Calculated properties

Formula	Space group	System	Theory	Remark	Result
the reaction AlHI2* → AlI2* + H* on Al/Cu-terminated η2-CuAl(001) (axes b < c < a)	-	-	optB88-vdW//rev-vdW-DF2	this method puts whole depositions too far uphill	ΔE_rxn (species adsorbed separately) 0.12 eV
hafnium silicate	I4₁/amd	complex formed by Si on the Hf site and a Hf-site vacancy (SiHf–VHf), charge -1, spin 1/2, about C1 symmetry, nucleus: Si with 4 O at 1.62 to 1.63 Å, 3.49 Å from the atom with the most spin	DD-PBE0 on HSE06 geometries	-	spin density integrated over the atom's Voronoi cell 0.000 electrons
bixbyite indium oxide	-	complex formed by Al at the In position and N at the O position (AlIn–NO), charge +2, spin 1/2, on the In site with 6 O at a mean 2.19 Å, about C1 symmetry, nucleus: In with 6 O at 2.10 to 2.28 Å, 3.18 Å from the atom with the most spin	PBEsol on HSE06 geometries	-	quadrupolar coupling constant CQ of ¹¹⁵In 189 MHz; spin density integrated over the atom's Voronoi cell 0.006 electrons
amorphous In-Ga-Zn-O (In:Ga:Zn = 5:1:6)	-	In atom (bonded to 6 O at 2.12 to 2.32 Å), no defects, quench #7	HSE06 on r2SCAN geometries	such values missed their lab check, which had only other elements; a learned potential made the glass	¹¹⁵In nuclear quadrupole coupling constant (C_Q) 235 MHz
alpha-gallium nitride	-	complex formed by As at the N position and Fe at the Ga position (AsN–FeGa), charge +2, spin 5/2, about Cs symmetry, nucleus: Ga with 4 N at 1.93 to 1.96 Å, 3.29 Å from the atom with the most spin, mean of 2 alike	HSE06	a state with opposed spins is lower; not HSE06's ground state	nuclear quadrupole coupling constant (NQCC) of gallium-69 -8.56 MHz; electric field gradient asymmetry parameter 0.34; spin density integrated over the atom's Voronoi cell 0.009 electrons; net s-electron spin within the atom's projector augmented-wave sphere 0.002 electrons; spin-up minus spin-down p occupation in the atom's PAW sphere 0.005 electrons; d-orbital spin population in the atom's PAW sphere 0.004 electrons
amorphous In-Ga-Zn-O (In:Ga:Zn = 1:1:2)	-	Ga atom (neighbours O at 1.90, 2.00, 2.03, 2.09 and 2.17 Å; H at 1.72 Å; nearest metal In at 2.93 Å; 1.72 Å from the defect) at interstitial H (charge -1; as H on metal; nearest metals Ga at 1.7 Å, Zn at 2.2 Å, In at 2.2 Å, Zn at 2.8 Å and In at 3.1 Å)	r2SCAN ΔSCF	not checked against measurements; a learned potential made the glass; usually not the lowest form at this charge; without the cell's charged background, about 0.2 eV higher per unit of positive charge	Ga 2p XPS binding energy shift vs. the mean over Ga atoms in the defect-free film -0.09 eV
β-gallium oxide	C2/m	complex formed by Al at the Ga position and Zn at the Ga position (AlGa–ZnGa), charge 0, spin 1/2, on the Ga site with 4 O at a mean 1.84 Å and the Ga site with 6 O at a mean 2.00 Å, about C1 symmetry, nucleus: Al with 6 O at 1.87 to 1.99 Å, part of the defect, 1.96 Å from the atom with the most spin	r2SCAN on HSE06 geometries	the isotropic part lacks core polarization	²⁷Al isotropic hyperfine coupling constant -16.1 MHz; ²⁷Al anisotropic hyperfine constant b (A∥ = a + 2b) 0.75 MHz
diamond cubic silicon	Fd-3m	complex formed by an interstitial F atom and an interstitial O atom (Fᵢ–Oᵢ), total magnetization (μB): 0 for q = +1, 1 for q = 0	HSE06	one charge is never the lowest (negative U); such values missed their lab check	reorganisation energy λ for q = +1, starting at the q = 0 equilibrium geometry 0.54 eV; S (q = +1, from the q = 0 geometry) 14; effective phonon frequency ħΩ for charge state +1 in the +1/0 configuration coordinate diagram 40 meV; effective phonon frequency ħΩ for charge state 0 in the +1/0 configuration coordinate diagram 20 meV; free-to-bound emission linewidth at 0 K (hole capture in charge state 0) 0.20 eV